compound; symmetry; case; functional; result
Ti2WHfO8; Cmm2; -; r²SCAN+rVV10; "electronic density of states near the Fermi level (within about 0.4 eV) 0.273 states/eV per atom; electron spin polarization in an energy window around EF 69.79 %; maximum atom-resolved spin moment 0.949 μB"
ZnPb; P-6m2; on the lattice of CdPb; LDA+SOC; calculated band-gap energy 0.00 eV